Computed values

Q: What does r²SCAN+rVV10 give for C5H12ClN [P2_1/c, #14]?
A: The 2p-projected electron count per C site in the occupied bands is 3.1, the mean energy of the filled carbon 2p states measured from the valence band edge is -4.66 eV, the 1s-projected electron count per H site in the occupied bands is 0.7, the mean energy of the filled hydrogen 1s states measured from the valence band edge is -5.16 eV, the 2p-projected electron count per N site in the occupied bands is 3.1 and the mean energy of the filled nitrogen 2p states measured from the valence band edge is -5.87 eV.

Q: What does r²SCAN+rVV10 give for KY2I7 [Cmmm, #65]?
A: The ⟨V_Bader⟩(K) is 27.5 Å^3, the ⟨V_Bader⟩(Y) is 15.8 Å^3 and the ⟨V_Bader⟩(I) is 51.0 Å^3.